First-principles data

- Mg2NiGe in P6_3/mmc, hexagonal: r2SCAN meta-GGA energy of formation -0.13 eV/atom